Relaxed structures from a DFT study of these cases:
- tetrakis(dimethylamido)molybdenum adsorbed on a full inhibitor layer of aniline (bound by aniline → C6H6N* + ½ H2; 2.7 per nm²) on bare W(110)
- the reaction Mo(NMe2)4 → C8H23MoN4* + H* (by C-H scission; Mo(NMe2)4 = tetrakis(dimethylamido)molybdenum) at a full inhibitor layer of aniline (bound by aniline → C6H6N* + ½ H2; 2.7 per nm²) on bare W(110)
- the reaction [C6H5N]H* + Mo(NMe2)4 → [C6H5N]Mo(NMe2)3* + HNMe2 (Mo(NMe2)4 = tetrakis(dimethylamido)molybdenum) at a full inhibitor layer of aniline (bound by aniline → C6H6N* + ½ H2; 2.7 per nm²) on bare W(110)
- the reaction Mo(NMe2)4 → Mo(NMe2)3* + NMe2* (Mo(NMe2)4 = tetrakis(dimethylamido)molybdenum) at a full inhibitor layer of aniline (bound by aniline → C6H6N* + ½ H2; 2.7 per nm²) on bare W(110)
- tetrakis(dimethylamido)molybdenum adsorbed on a full inhibitor layer of aniline (bound by aniline → C6H6N* + ½ H2; 2.7 per nm²), less one molecule per cell, on bare W(110)
- the reaction Mo(NMe2)4 → C8H23MoN4* + H* (by C-H scission; Mo(NMe2)4 = tetrakis(dimethylamido)molybdenum) at a full inhibitor layer of aniline (bound by aniline → C6H6N* + ½ H2; 2.7 per nm²), less one molecule per cell, on bare W(110)
- the reaction [C6H5N]H* + Mo(NMe2)4 → [C6H5N]Mo(NMe2)3* + HNMe2 (Mo(NMe2)4 = tetrakis(dimethylamido)molybdenum) at a full inhibitor layer of aniline (bound by aniline → C6H6N* + ½ H2; 2.7 per nm²), less one molecule per cell, on bare W(110)
- the reaction Mo(NMe2)4 → Mo(NMe2)3* + NMe2* (Mo(NMe2)4 = tetrakis(dimethylamido)molybdenum) at a full inhibitor layer of aniline (bound by aniline → C6H6N* + ½ H2; 2.7 per nm²), less one molecule per cell, on bare W(110)

They can include metastable forms and reference structures, such as a clean host or a free molecule. Learned potentials proposed many of the starting structures, and made any amorphous part.

A slab (C26H42MoN7W84), relaxed in r2SCAN+rVV10 with the first 42 atoms held:
160
Lattice="12.9382 0 0 -5.9863 11.47 0 0 0 27.5" pbc="T T F"
W 3.862 0.273 6
W 11.586 0.819 6
W 6.373 1.365 6
W 1.159 1.912 6
W 8.883 2.458 6
W 3.669 3.004 6
W -1.545 3.55 6
W 6.179 4.096 6
W 0.965 4.643 6
W 8.69 5.189 6
W 3.476 5.735 6
W -1.738 6.281 6
W 5.986 6.827 6
W 0.772 7.374 6
W 8.497 7.92 6
W 3.283 8.466 6
W -1.931 9.012 6
W 5.793 9.558 6
W 0.579 10.104 6
W -4.635 10.651 6
W 3.09 11.197 6
W 0 0 8.235
W 7.724 0.546 8.235
W 2.51 1.092 8.235
W 10.235 1.639 8.235
W 5.021 2.185 8.235
W -0.193 2.731 8.235
W 7.531 3.277 8.235
W 2.317 3.823 8.235
W 10.042 4.37 8.235
W 4.828 4.916 8.235
W -0.386 5.462 8.235
W 7.338 6.008 8.235
W 2.124 6.554 8.235
W -3.09 7.101 8.235
W 4.635 7.647 8.235
W -0.579 8.193 8.235
W 7.145 8.739 8.235
W 1.931 9.285 8.235
W -3.283 9.832 8.235
W 4.441 10.378 8.235
W -0.772 10.924 8.235
W 11.606 0.833 10.423
W 3.266 8.449 10.426
W 0.578 10.104 10.433
W 3.107 11.172 10.432
W 3.861 0.29 10.478
W 6.362 1.368 10.466
W 1.154 1.941 10.491
W 8.877 2.464 10.471
W 3.662 3.027 10.496
W -1.547 3.587 10.451
W 6.179 4.067 10.473
W 0.956 4.636 10.519
W 8.686 5.192 10.467
W 3.459 5.72 10.532
W -1.752 6.283 10.467
W 5.994 6.805 10.477
W 0.76 7.368 10.49
W 8.498 7.94 10.481
W -1.928 9.029 10.469
W 5.792 9.541 10.477
W -4.63 10.65 10.456
W 10.298 1.634 12.517
W 2.547 1.104 12.594
W 7.342 6.033 12.609
W -3.099 7.085 12.591
W -0.604 8.164 12.623
W 4.397 10.375 12.557
W 6.869 11.445 12.639
W 7.776 0.555 12.671
W -0.172 2.79 12.71
W 7.655 3.227 12.674
W 10.048 4.4 12.686
W 4.899 4.81 12.732
W 2.047 6.556 12.654
W 4.572 7.714 12.691
W 7.126 8.746 12.733
W 1.911 9.329 12.672
W -0.745 10.873 12.665
W 5.128 2.162 12.798
W -0.422 5.472 12.797
W -3.305 9.838 12.772
W 2.287 3.757 12.919
N 1.141 2.256 14.336
H 9.754 1.469 14.426
C 1.192 0.82 14.485
N 9.135 3.552 14.467
C 3.464 6.753 14.489
C 0.185 9.516 14.516
C 6.079 5.752 14.613
C 2.466 0.115 14.693
C 6.125 0.518 14.701
C 5.865 7.218 14.697
C -0.041 0.151 14.806
C 7.575 0.533 14.829
N 5.408 1.719 14.845
C 3.681 5.332 14.752
H 2.467 7.08 14.821
C 4.512 7.703 14.84
H -0.349 8.587 14.809
C -4.785 9.443 14.814
C 1.627 9.457 14.798
C 6.895 10.179 14.78
C -0.573 10.744 14.8
C 2.297 10.733 14.754
H -2.272 6.952 14.918
C -3.542 10.158 14.941
C 9.92 2.436 14.989
N 2.565 4.517 14.962
C 4.984 4.863 14.959
H 7.019 5.403 15.016
H 3.305 0.684 15.093
H 10.973 2.702 15.056
H 3.329 10.755 15.113
H 1.025 2.744 15.245
H 6.015 9.723 15.217
H 12.084 0.696 15.26
H 5.993 2.395 15.332
H 8.715 5.459 15.262
H 6.612 7.75 15.264
H 8.182 8.476 15.301
H 7.968 1.332 15.442
H 4.285 8.571 15.448
H 2.017 8.679 15.437
H 2.864 3.691 15.476
H 5.14 3.931 15.48
Mo 0.564 5.354 15.506
H -1.415 10.723 15.47
C 8.966 4.46 15.608
H -2.807 9.715 15.596
H 9.589 2.117 15.991
C -2.113 6.993 16.002
H 9.909 4.558 16.149
H 8.2 4.087 16.307
H -1.804 8.019 16.256
N -1.113 6.029 16.404
H -3.064 6.823 16.526
N 0.578 3.685 16.681
H -1.509 3.483 16.778
N 1.515 6.646 16.766
H -0.624 1.951 16.89
H 3.3 5.517 17.019
H 0.05 8.169 16.95
C -0.616 3.014 17.168
H 1.852 2.092 17.289
H 2.63 3.683 17.275
C 2.768 6.359 17.445
H 3.445 7.225 17.408
C 0.952 7.808 17.432
H 1.671 8.639 17.443
C 1.694 3.168 17.467
C -1.268 5.857 17.85
H -2.17 5.269 18.07
H -0.659 3.05 18.265
H -0.406 5.358 18.286
H -1.402 6.823 18.347
H 1.48 3.285 18.538
H 2.58 6.144 18.508
H 0.73 7.582 18.484

A slab (C18H18N3W84), relaxed in r2SCAN+rVV10 with the first 42 atoms held:
123
Lattice="12.9382 0 0 -5.9863 11.47 0 0 0 22.5" pbc="T T F"
W 3.862 0.273 6
W 11.586 0.819 6
W 6.373 1.365 6
W 1.159 1.912 6
W 8.883 2.458 6
W 3.669 3.004 6
W -1.545 3.55 6
W 6.179 4.096 6
W 0.965 4.643 6
W 8.69 5.189 6
W 3.476 5.735 6
W -1.738 6.281 6
W 5.986 6.827 6
W 0.772 7.374 6
W 8.497 7.92 6
W 3.283 8.466 6
W -1.931 9.012 6
W 5.793 9.558 6
W 0.579 10.104 6
W -4.635 10.651 6
W 3.09 11.197 6
W 0 0 8.235
W 7.724 0.546 8.235
W 2.51 1.092 8.235
W 10.235 1.639 8.235
W 5.021 2.185 8.235
W -0.193 2.731 8.235
W 7.531 3.277 8.235
W 2.317 3.823 8.235
W 10.042 4.37 8.235
W 4.828 4.916 8.235
W -0.386 5.462 8.235
W 7.338 6.008 8.235
W 2.124 6.554 8.235
W -3.09 7.101 8.235
W 4.635 7.647 8.235
W -0.579 8.193 8.235
W 7.145 8.739 8.235
W 1.931 9.285 8.235
W -3.283 9.832 8.235
W 4.441 10.378 8.235
W -0.772 10.924 8.235
W 11.589 0.843 10.45
W -1.563 3.573 10.433
W 3.277 8.447 10.439
W 0.584 10.103 10.438
W 3.105 11.167 10.435
W 3.865 0.283 10.478
W 6.356 1.353 10.458
W 1.155 1.942 10.484
W 8.885 2.451 10.46
W 3.66 3.024 10.502
W 6.18 4.074 10.473
W 0.956 4.634 10.49
W 8.691 5.207 10.456
W 3.468 5.713 10.537
W -1.747 6.294 10.468
W 5.996 6.814 10.491
W 0.775 7.383 10.474
W 8.498 7.944 10.494
W -1.921 9.027 10.48
W 5.791 9.539 10.49
W -4.635 10.652 10.463
W 2.57 1.096 12.575
W 10.264 1.692 12.578
W 7.599 3.266 12.554
W 10.065 4.383 12.618
W -0.385 5.461 12.615
W 7.385 6.022 12.645
W 2.068 6.534 12.616
W -3.084 7.107 12.617
W -0.603 8.167 12.637
W 4.395 10.4 12.569
W 12.858 0.012 12.658
W 7.806 0.55 12.672
W -0.206 2.78 12.699
W 4.591 7.702 12.74
W 7.122 8.762 12.735
W 1.919 9.307 12.689
W -0.732 10.875 12.681
W 5.121 2.152 12.796
W 4.938 4.832 12.757
W -3.309 9.844 12.798
W 2.263 3.725 13.031
N 1.026 2.408 14.42
C 1.13 0.961 14.529
C 6.105 5.804 14.645
C 3.416 6.628 14.557
C 0.17 9.541 14.569
C 2.413 0.26 14.718
C 6.23 0.553 14.724
C 2.345 10.687 14.739
C -0.08 0.245 14.843
C 7.682 0.524 14.84
N 5.531 1.767 14.823
C 3.724 5.22 14.843
H 2.377 6.883 14.842
C 5.789 7.245 14.775
C 1.615 9.439 14.827
C -4.798 9.55 14.827
C 6.875 10.279 14.807
C -0.526 10.81 14.819
C 4.414 7.637 14.909
H -0.403 8.649 14.895
N 2.682 4.333 14.988
C 5.07 4.842 14.994
H 7.108 5.514 14.992
C -3.565 10.291 14.953
H 3.254 0.829 15.114
H 3.381 10.672 15.087
H 5.995 9.804 15.226
H 12.019 0.783 15.262
H 6.105 2.449 15.311
H 0.884 2.883 15.311
H 6.515 7.837 15.31
H 8.175 8.586 15.321
H 8.17 1.315 15.402
H 2.986 3.516 15.517
H 5.292 3.924 15.51
H 4.136 8.515 15.476
H 1.97 8.672 15.508
H -1.389 10.85 15.46
H -2.832 9.865 15.624

A slab (C26H42MoN7W84, net moment 1.2 μB), relaxed in r2SCAN+rVV10 with the first 42 atoms held:
160
Lattice="12.9382 0 0 -5.9863 11.47 0 0 0 27.5" pbc="T T F"
W 3.862 0.273 6
W 11.586 0.819 6
W 6.373 1.365 6
W 1.159 1.912 6
W 8.883 2.458 6
W 3.669 3.004 6
W -1.545 3.55 6
W 6.179 4.096 6
W 0.965 4.643 6
W 8.69 5.189 6
W 3.476 5.735 6
W -1.738 6.281 6
W 5.986 6.827 6
W 0.772 7.374 6
W 8.497 7.92 6
W 3.283 8.466 6
W -1.931 9.012 6
W 5.793 9.558 6
W 0.579 10.104 6
W -4.635 10.651 6
W 3.09 11.197 6
W 0 0 8.235
W 7.724 0.546 8.235
W 2.51 1.092 8.235
W 10.235 1.639 8.235
W 5.021 2.185 8.235
W -0.193 2.731 8.235
W 7.531 3.277 8.235
W 2.317 3.823 8.235
W 10.042 4.37 8.235
W 4.828 4.916 8.235
W -0.386 5.462 8.235
W 7.338 6.008 8.235
W 2.124 6.554 8.235
W -3.09 7.101 8.235
W 4.635 7.647 8.235
W -0.579 8.193 8.235
W 7.145 8.739 8.235
W 1.931 9.285 8.235
W -3.283 9.832 8.235
W 4.441 10.378 8.235
W -0.772 10.924 8.235
W 11.604 0.834 10.424
W -1.55 3.587 10.448
W 3.266 8.449 10.427
W 0.579 10.104 10.434
W 3.107 11.173 10.432
W 3.863 0.288 10.477
W 6.363 1.368 10.469
W 1.156 1.942 10.487
W 8.877 2.465 10.472
W 3.663 3.026 10.499
W 6.177 4.067 10.475
W 0.957 4.635 10.512
W 8.685 5.192 10.47
W 3.46 5.72 10.527
W -1.754 6.284 10.466
W 5.994 6.806 10.48
W 0.76 7.371 10.487
W 8.498 7.94 10.483
W -1.926 9.027 10.472
W 5.791 9.541 10.479
W -4.63 10.649 10.454
W 10.296 1.636 12.519
W 2.554 1.1 12.587
W 7.342 6.033 12.612
W 2.05 6.554 12.634
W -3.096 7.085 12.596
W -0.6 8.161 12.629
W 4.398 10.376 12.559
W 6.871 11.45 12.64
W 7.777 0.554 12.674
W -0.173 2.783 12.7
W 7.656 3.232 12.677
W 10.052 4.401 12.693
W 4.895 4.813 12.736
W 4.573 7.715 12.697
W 7.121 8.75 12.733
W 1.913 9.331 12.676
W -0.744 10.873 12.668
W 5.127 2.161 12.801
W -0.412 5.464 12.769
W -3.306 9.84 12.774
W 2.276 3.756 12.931
N 1.116 2.284 14.35
H 9.784 1.488 14.443
C 1.182 0.845 14.482
N 9.135 3.566 14.469
C 3.438 6.745 14.487
C 0.179 9.518 14.523
C 6.056 5.763 14.614
C 2.457 0.135 14.689
C 6.126 0.522 14.703
C 5.835 7.226 14.711
C -0.048 0.169 14.807
C 7.576 0.533 14.83
N 5.412 1.725 14.845
C 3.662 5.326 14.766
H 2.436 7.071 14.808
C 4.479 7.702 14.848
H -0.358 8.594 14.823
C -4.794 9.46 14.818
C 1.62 9.456 14.806
C 6.888 10.198 14.785
C -0.576 10.75 14.802
C 2.295 10.73 14.758
C -3.551 10.176 14.94
C 9.923 2.458 15.006
N 2.549 4.514 14.989
C 4.97 4.866 14.966
H 7.003 5.418 15.009
H -2.272 6.963 14.97
H 3.296 0.701 15.094
H 10.972 2.738 15.096
H 3.327 10.751 15.118
H 6.007 9.742 15.221
H 12.078 0.716 15.26
H 5.993 2.4 15.337
H 0.96 2.759 15.259
H 8.699 5.477 15.251
H 6.582 7.764 15.274
H 8.173 8.493 15.306
H 7.974 1.332 15.44
H 4.244 8.573 15.447
H 2.854 3.675 15.478
H 5.134 3.936 15.487
H 2 8.68 15.456
H -1.42 10.734 15.469
C 8.965 4.485 15.604
Mo 0.551 5.351 15.587
H -2.817 9.733 15.597
H 9.576 2.138 16.001
H 9.914 4.603 16.133
C -2.133 7.008 16.059
H 8.208 4.108 16.31
H -1.807 8.035 16.302
N -1.193 6.008 16.494
H -3.108 6.881 16.554
N 0.518 3.682 16.76
N 1.472 6.669 16.798
H -1.568 3.502 16.893
H -0.692 1.963 16.993
H 3.283 5.573 17.023
H -0.036 8.143 17.012
H 1.826 2.078 17.27
C -0.673 3.027 17.272
H 2.578 3.683 17.311
H 3.4 7.286 17.413
C 1.655 3.143 17.499
C 2.743 6.407 17.457
C 0.875 7.801 17.489
H 1.576 8.646 17.509
C -1.375 5.848 17.931
H -2.295 5.284 18.157
H -0.701 3.063 18.37
H -0.533 5.329 18.385
H -1.484 6.82 18.431
H 2.573 6.185 18.521
H 0.658 7.551 18.536
H 1.462 3.207 18.579

A slab (C26H42MoN7W84), relaxed in r2SCAN+rVV10 with the first 42 atoms held:
160
Lattice="12.9382 0 0 -5.9863 11.47 0 0 0 27.5" pbc="T T F"
W 3.862 0.273 6
W 11.586 0.819 6
W 6.373 1.365 6
W 1.159 1.912 6
W 8.883 2.458 6
W 3.669 3.004 6
W -1.545 3.55 6
W 6.179 4.096 6
W 0.965 4.643 6
W 8.69 5.189 6
W 3.476 5.735 6
W -1.738 6.281 6
W 5.986 6.827 6
W 0.772 7.374 6
W 8.497 7.92 6
W 3.283 8.466 6
W -1.931 9.012 6
W 5.793 9.558 6
W 0.579 10.104 6
W -4.635 10.651 6
W 3.09 11.197 6
W 0 0 8.235
W 7.724 0.546 8.235
W 2.51 1.092 8.235
W 10.235 1.639 8.235
W 5.021 2.185 8.235
W -0.193 2.731 8.235
W 7.531 3.277 8.235
W 2.317 3.823 8.235
W 10.042 4.37 8.235
W 4.828 4.916 8.235
W -0.386 5.462 8.235
W 7.338 6.008 8.235
W 2.124 6.554 8.235
W -3.09 7.101 8.235
W 4.635 7.647 8.235
W -0.579 8.193 8.235
W 7.145 8.739 8.235
W 1.931 9.285 8.235
W -3.283 9.832 8.235
W 4.441 10.378 8.235
W -0.772 10.924 8.235
W 3.87 0.273 10.444
W 0.759 7.401 10.433
W 3.29 8.454 10.444
W 0.592 10.107 10.43
W 3.118 11.175 10.42
W 11.592 0.838 10.468
W 6.351 1.362 10.46
W 1.151 1.913 10.534
W 8.892 2.466 10.487
W 3.635 3.012 10.483
W -1.552 3.556 10.457
W 6.202 4.078 10.461
W 0.967 4.643 10.491
W 8.691 5.183 10.472
W 3.46 5.744 10.485
W -1.759 6.287 10.469
W 5.996 6.818 10.461
W 8.491 7.917 10.489
W -1.928 9.024 10.48
W 5.81 9.552 10.518
W -4.63 10.655 10.505
W 7.848 0.532 12.584
W 10.243 1.704 12.629
W 5.031 2.155 12.65
W 4.85 4.863 12.635
W -0.389 5.549 12.55
W -0.598 8.263 12.63
W -3.271 9.807 12.638
W 4.415 10.425 12.583
W 2.634 1.057 12.709
W -0.171 2.791 12.691
W 7.505 3.273 12.71
W 9.991 4.408 12.741
W 7.307 5.994 12.659
W 2.084 6.572 12.651
W -3.047 7.125 12.676
W 4.624 7.624 12.718
W 7.089 8.732 12.708
W 1.932 9.243 12.667
W -0.685 10.936 12.706
W 12.814 0.008 12.834
W 2.263 3.897 12.861
H 10.971 3.027 13.784
N 6.285 2.135 14.361
N 2.652 5.573 14.421
C 6.624 0.734 14.547
N 1.015 3.051 14.473
H -0.223 5.19 14.602
C 4.033 5.979 14.583
H -3.153 6.75 14.64
C -5.06 10.325 14.616
C -3.704 10.989 14.587
C 8.041 0.459 14.744
C 1.039 1.643 14.684
C 9.965 5.591 14.689
C 0.087 9.793 14.732
C 2.465 10.52 14.679
C 2.327 0.981 14.828
C 4.965 4.892 14.817
C 6.385 5.23 14.823
C 5.823 7.662 14.823
C 1.515 9.445 14.846
C -0.377 11.181 14.841
C 6.833 6.593 14.866
C 4.407 7.354 14.881
H 7.921 9.28 14.937
H 3.489 10.33 15.026
C -0.183 0.987 15.056
H 9.022 5.255 15.129
H -0.572 6.876 15.142
H -2.923 10.438 15.122
C 6.724 11.058 15.104
H 6.031 2.62 15.222
H -0.601 9.052 15.154
H 8.654 1.169 15.288
H 11.898 1.583 15.35
H 0.662 3.577 15.269
H 7.058 4.495 15.254
H 2.122 5.556 15.291
H 6.09 8.578 15.337
H 4.602 4.033 15.374
C -0.645 5.821 15.438
H 7.737 6.795 15.429
H 3.719 8.008 15.404
H 1.776 8.593 15.467
H 5.875 10.545 15.537
H -1.224 11.432 15.473
H 3.023 1.392 15.555
N -1.979 5.407 15.745
H 9.238 3.104 16.242
H 0.021 5.645 16.29
H 7.579 2.974 16.845
H -3.974 8.745 16.925
C 8.624 3.13 17.148
H -0.59 3.324 17.242
H -1.593 8.961 17.468
Mo -2.555 5.47 17.59
H 8.053 7.362 17.581
H 8.901 2.28 17.791
N 8.781 4.405 17.823
C -4.07 8.059 17.782
N -2.835 7.335 18.032
C -0.363 3.576 18.281
C -1.729 8.243 18.291
H 0.718 3.77 18.361
H -0.799 7.684 18.414
H 6.839 4.552 18.625
N -1.137 4.735 18.692
H -4.345 8.668 18.654
H -0.581 2.693 18.898
C 7.886 4.54 18.958
H -1.903 8.824 19.207
H 8.082 5.478 19.482
H 7.996 3.712 19.674
C -0.965 5.028 20.105
H 0.087 5.256 20.33
H -1.566 5.895 20.382
H -1.259 4.181 20.74

A slab (C26H42MoN7W84), relaxed in r2SCAN+rVV10 with the first 42 atoms held:
160
Lattice="12.9382 0 0 -5.9863 11.47 0 0 0 27.5" pbc="T T F"
W 3.862 0.273 6
W 11.586 0.819 6
W 6.373 1.365 6
W 1.159 1.912 6
W 8.883 2.458 6
W 3.669 3.004 6
W -1.545 3.55 6
W 6.179 4.096 6
W 0.965 4.643 6
W 8.69 5.189 6
W 3.476 5.735 6
W -1.738 6.281 6
W 5.986 6.827 6
W 0.772 7.374 6
W 8.497 7.92 6
W 3.283 8.466 6
W -1.931 9.012 6
W 5.793 9.558 6
W 0.579 10.104 6
W -4.635 10.651 6
W 3.09 11.197 6
W 0 0 8.235
W 7.724 0.546 8.235
W 2.51 1.092 8.235
W 10.235 1.639 8.235
W 5.021 2.185 8.235
W -0.193 2.731 8.235
W 7.531 3.277 8.235
W 2.317 3.823 8.235
W 10.042 4.37 8.235
W 4.828 4.916 8.235
W -0.386 5.462 8.235
W 7.338 6.008 8.235
W 2.124 6.554 8.235
W -3.09 7.101 8.235
W 4.635 7.647 8.235
W -0.579 8.193 8.235
W 7.145 8.739 8.235
W 1.931 9.285 8.235
W -3.283 9.832 8.235
W 4.441 10.378 8.235
W -0.772 10.924 8.235
W 3.871 0.274 10.445
W 0.759 7.399 10.434
W 3.289 8.451 10.442
W 0.588 10.105 10.431
W 3.115 11.172 10.421
W 11.591 0.839 10.464
W 6.354 1.363 10.466
W 1.151 1.914 10.531
W 8.892 2.463 10.491
W 3.639 3.011 10.485
W -1.552 3.557 10.456
W 6.198 4.079 10.456
W 0.968 4.642 10.489
W 8.693 5.181 10.481
W 3.462 5.742 10.486
W -1.758 6.286 10.464
W 5.995 6.816 10.463
W 8.489 7.919 10.486
W -1.931 9.023 10.481
W 5.808 9.554 10.516
W -4.629 10.655 10.505
W 7.839 0.507 12.595
W 10.257 1.693 12.62
W 4.855 4.857 12.638
W -0.4 5.53 12.551
W 2.082 6.564 12.647
W -0.603 8.252 12.628
W -3.277 9.809 12.638
W 4.402 10.417 12.583
W 2.631 1.055 12.709
W 5.034 2.149 12.657
W -0.191 2.784 12.687
W 7.502 3.262 12.729
W 10.005 4.405 12.731
W 7.3 6.011 12.668
W -3.055 7.117 12.678
W 4.621 7.626 12.713
W 7.095 8.738 12.697
W 1.926 9.235 12.668
W -0.692 10.931 12.709
W 12.792 0.025 12.837
W 2.265 3.897 12.855
H 9.188 3.074 13.805
N 6.26 2.127 14.381
N 2.642 5.569 14.421
N 1.005 3.062 14.459
C 6.602 0.726 14.561
H -0.246 5.186 14.613
C 4.02 5.979 14.581
H -3.145 6.79 14.636
C -5.088 10.341 14.604
C -3.728 10.998 14.586
C 1.022 1.655 14.67
C 9.949 5.623 14.683
C 0.071 9.782 14.729
C 2.448 10.519 14.673
C 8.019 0.456 14.752
C 2.307 0.988 14.827
C 4.958 4.894 14.817
C 6.377 5.243 14.829
C 5.797 7.67 14.836
C 1.502 9.437 14.84
C -0.395 11.17 14.847
C 6.815 6.61 14.875
C 4.387 7.352 14.884
H 7.885 9.297 14.931
C -0.21 1.012 15.038
H 3.473 10.333 15.02
H 9.003 5.301 15.124
H -0.571 6.879 15.147
H -0.615 9.039 15.15
H -2.952 10.441 15.124
C 6.691 11.079 15.087
H 5.997 2.609 15.241
H 8.629 1.165 15.301
H 11.881 1.618 15.339
H 0.663 3.593 15.256
H 7.051 4.512 15.264
H 2.108 5.562 15.288
H 6.059 8.593 15.339
H 4.595 4.042 15.386
C -0.661 5.826 15.445
H 7.718 6.821 15.436
H 3.687 8.01 15.384
H 1.763 8.594 15.474
H 5.845 10.569 15.527
H -1.249 11.417 15.472
H 3 1.398 15.558
N -2.002 5.43 15.744
H 9.27 3.082 16.296
H -0.004 5.643 16.304
H 7.585 2.987 16.83
H -4.034 8.753 16.966
C 8.62 3.126 17.175
H -0.595 3.358 17.236
H -1.653 8.992 17.457
Mo -2.573 5.485 17.591
H 8.021 7.35 17.614
H 8.854 2.277 17.835
N 8.777 4.404 17.845
C -4.109 8.056 17.815
N -2.861 7.346 18.041
C -0.367 3.612 18.275
C -1.76 8.267 18.278
H 0.714 3.801 18.353
H -0.822 7.718 18.378
H 6.828 4.567 18.624
N -1.135 4.777 18.683
H -4.382 8.648 18.699
H -0.59 2.732 18.894
C 7.871 4.55 18.968
H -1.921 8.841 19.202
H 8.068 5.49 19.489
H 7.969 3.725 19.689
C -0.947 5.082 20.091
H 0.104 5.32 20.302
H -1.552 5.946 20.37
H -1.227 4.237 20.736

A slab (C26H42MoN7W84), relaxed in r2SCAN+rVV10 with the first 42 atoms held:
160
Lattice="12.9382 0 0 -5.9863 11.47 0 0 0 27.5" pbc="T T F"
W 3.862 0.273 6
W 11.586 0.819 6
W 6.373 1.365 6
W 1.159 1.912 6
W 8.883 2.458 6
W 3.669 3.004 6
W -1.545 3.55 6
W 6.179 4.096 6
W 0.965 4.643 6
W 8.69 5.189 6
W 3.476 5.735 6
W -1.738 6.281 6
W 5.986 6.827 6
W 0.772 7.374 6
W 8.497 7.92 6
W 3.283 8.466 6
W -1.931 9.012 6
W 5.793 9.558 6
W 0.579 10.104 6
W -4.635 10.651 6
W 3.09 11.197 6
W 0 0 8.235
W 7.724 0.546 8.235
W 2.51 1.092 8.235
W 10.235 1.639 8.235
W 5.021 2.185 8.235
W -0.193 2.731 8.235
W 7.531 3.277 8.235
W 2.317 3.823 8.235
W 10.042 4.37 8.235
W 4.828 4.916 8.235
W -0.386 5.462 8.235
W 7.338 6.008 8.235
W 2.124 6.554 8.235
W -3.09 7.101 8.235
W 4.635 7.647 8.235
W -0.579 8.193 8.235
W 7.145 8.739 8.235
W 1.931 9.285 8.235
W -3.283 9.832 8.235
W 4.441 10.378 8.235
W -0.772 10.924 8.235
W 3.87 0.278 10.447
W 0.758 7.402 10.442
W 0.591 10.104 10.434
W 3.113 11.163 10.421
W 11.59 0.848 10.46
W 6.354 1.361 10.463
W 8.881 2.455 10.475
W 3.634 3.013 10.482
W -1.548 3.555 10.459
W 6.204 4.08 10.469
W 0.961 4.639 10.509
W 8.692 5.173 10.459
W 3.456 5.741 10.491
W -1.749 6.296 10.458
W 6 6.813 10.463
W 8.494 7.918 10.481
W 3.287 8.442 10.452
W -1.924 9.037 10.48
W 5.806 9.545 10.505
W -4.626 10.663 10.497
W 1.152 1.926 10.553
W 7.842 0.52 12.597
W 10.242 1.689 12.586
W 10.017 4.359 12.616
W 4.851 4.864 12.611
W -0.433 5.52 12.559
W -3.085 7.135 12.608
W -0.615 8.242 12.647
W -3.285 9.839 12.639
W 4.42 10.408 12.577
W 2.627 1.089 12.702
W 5.028 2.159 12.652
W 7.52 3.265 12.712
W 7.378 5.988 12.705
W 2.059 6.555 12.675
W 4.645 7.618 12.723
W 7.112 8.722 12.692
W 1.937 9.239 12.673
W -0.685 10.932 12.712
W 12.785 0.008 12.783
W -0.19 2.797 12.803
W 2.256 3.905 12.912
N 6.274 2.122 14.371
N 2.709 5.553 14.429
C 6.611 0.72 14.551
N 0.926 3.158 14.643
C 4.089 5.966 14.588
C -5.095 10.393 14.594
C -3.763 11.084 14.574
C 0.084 9.775 14.73
C 2.46 10.517 14.703
C 8.03 0.452 14.76
C 2.289 1.075 14.844
C 5.052 4.897 14.789
C 5.861 7.672 14.834
C -0.388 11.162 14.847
C -0.236 1.092 14.917
H -0.681 4.73 14.932
C 6.463 5.252 14.87
C 6.88 6.614 14.917
C 4.447 7.343 14.888
C 1.515 9.437 14.851
H 7.897 9.375 14.986
C 6.636 11.133 14.963
C 1.031 1.815 15.051
H -0.596 9.025 15.146
H 3.481 10.329 15.053
H -2.967 10.511 15.068
H 11.803 1.661 15.161
H 6.072 2.615 15.242
H 9.999 5.112 15.165
H 8.63 1.174 15.308
H 4.706 3.998 15.279
H 7.141 4.52 15.301
H 2.181 5.465 15.3
H 6.107 8.603 15.331
H 7.806 6.844 15.432
H 3.748 7.994 15.401
H 5.814 10.621 15.45
H 3.125 1.404 15.457
H -1.473 6.891 15.497
H 1.78 8.579 15.461
H -1.232 11.405 15.487
H 10.402 3.469 15.731
C 10.541 4.53 15.933
N -0.969 4.879 15.916
H 0.194 6.637 16.041
C -0.838 6.318 16.187
H 3.41 3.509 16.679
Mo 0.584 3.155 16.761
H -4.637 11.438 16.79
H 10.106 4.773 16.901
H 3.745 5.191 17.123
H -1.15 6.537 17.21
C 3.18 4.293 17.398
N 1.751 4.562 17.417
H 11.946 0.794 17.468
H 2.832 0.122 17.742
C 1.758 0.358 17.713
H 10.347 1.469 17.803
H 1.872 6.626 17.842
N 1.523 1.781 17.856
N -1.007 2.856 17.905
C 11.411 1.515 18.084
C 1.463 5.699 18.267
H 3.519 3.961 18.388
H 0.396 5.826 18.41
H -4.699 11.283 18.545
H -1.348 4.808 18.593
H 10.234 3.699 18.83
C -1.607 3.779 18.834
H 11.482 1.187 19.132
C 1.635 2.116 19.272
H 1.93 5.559 19.252
H 1.579 3.19 19.443
H 2.587 1.748 19.678
H 0.832 1.643 19.854
H -1.275 3.579 19.866
